DFT results

formula	case	method	remark	ΔQ (+2/+1) [amu^½ Å]	max. atomic displacement, +2/+1 [angstrom]
monoclinic HfO2	substitutional Ca impurity at the Hf site complexed with an O vacancy, oxygen site having 3 hafnium neighbours, mean distance 2.08 Å, excess of spin-up over spin-down worth 0 μB at charge +2 and 1 μB at charge +1, charge +2 relaxed to a metastable form	hybrid DFT (HSE06)	may be a broken-symmetry spin state; one charge is never the lowest (negative U)	3.30	0.14